Calculated properties

compound, symmetry, theory, result
orthorhombic Ni2P4Sr, Fddd, r2SCAN, "unscreened plasma energy ħω_pl 2.9 eV; v_F,rms 0.40 ×10⁶ m/s; ω_log 20 meV; λ-weighted rms phonon frequency √⟨ω²⟩ 28 meV; λ⟨(ħω)²⟩ 240 meV²; phonon energy at which the cumulative electron-phonon coupling λ(ω) reaches half its total 19 meV"
cubic Be13Er, Fm-3c, r2SCAN, "unscreened plasma energy ħω_pl 4.2 eV; v_F,rms 0.61 ×10⁶ m/s; N(E_F) for both spins 0.17 per eV per atom; total e–ph coupling constant 0.32; electron-phonon coupling parameter for transport 0.32; λ_tr-weighted median phonon energy 60 meV"
rhombohedral B6Ni12Y, R-3m, r2SCAN, a-axis plasma energy 3.2 eV; plasma frequency ω_p along c 3.6 eV
tetragonal CuGeHf, I4/mmm, PBEsol + spin-orbit coupling, "unscreened plasma energy ħω_pl 4.2 eV; v_F,rms 0.65 ×10⁶ m/s; ω_log 16 meV; λ-weighted rms phonon frequency √⟨ω²⟩ 19 meV; λ⟨(ħω)²⟩ 63 meV²; phonon energy at which the cumulative electron-phonon coupling λ(ω) reaches half its total 16 meV"
rhombohedral NSr2, R-3m, r2SCAN, "unscreened plasma energy ħω_pl 2.6 eV; v_F,rms 0.52 ×10⁶ m/s; ω_log 21 meV; λ-weighted rms phonon frequency √⟨ω²⟩ 28 meV; λ⟨(ħω)²⟩ 61 meV²; phonon energy at which the cumulative electron-phonon coupling λ(ω) reaches half its total 19 meV"
La7Ni3, P63mc, r2SCAN, a-axis plasma energy 1.6 eV; plasma frequency ω_p along c 2.1 eV
cubic BaPtSn, P213, r2SCAN, "unscreened plasma energy ħω_pl 2.2 eV; v_F,rms 0.54 ×10⁶ m/s; N(E_F) for both spins 0.20 per eV per atom; total e–ph coupling constant 0.18; electron-phonon coupling parameter for transport 0.17; λ_tr-weighted median phonon energy 8.6 meV"
trigonal Rh3SnZn2, P-3m1, PBEsol + spin-orbit coupling, "unscreened plasma energy ħω_pl 4.5 eV; v_F,rms 0.64 ×10⁶ m/s; ω_log 15 meV; λ-weighted rms phonon frequency √⟨ω²⟩ 19 meV; λ⟨(ħω)²⟩ 24 meV²; phonon energy at which the cumulative electron-phonon coupling λ(ω) reaches half its total 16 meV"